First-principles data

Formula, Symmetry, Case, Theory, Remark, Result
Mg2AuIn, P4/mmm, "Pb substituting for In, 1 in 8", r2SCAN+SOC, -, density of states within about 0.4 eV of the Fermi level 0.329 states/eV per atom
1T-VS2, #164, "Br_S, 1-in-18 replacement", r2SCAN+D3(BJ), doubtful: it includes the strain energy of another functional's geometry, substitution energy -0.4 eV
Sc1 Zn2 Zr1, #123, "(110) facet, slab thickness = 9.2 Å", HSEsol+SOC, -, work function 3.9 eV
Al1 Ca1 Pt1, #189, -, MS1, -, density of states within about 0.2 eV of the Fermi level 0.446 states/eV per atom
Co1 O6 Re1 Sr2, #14, "(010) facet, slab thickness = 11.0 Å", DFT-PBEsol, not the ground state, surface energy 1.2 J/m²
Co3 Nb4 Rh1, #42, -, r2SCAN+rVV10, -, volume 14 Å³ per atom
Fe2 La3 O14 Sb3, #166, -, BEEF-vdW, doubtful: it includes the strain energy of another functional's geometry, energy of formation -2.2 eV per atom
Fr2 Se3, #9, "He_i^{×}, 30-atom simulation cell", DFT (r2SCAN), -, largest shift of a host atom 0.196 Å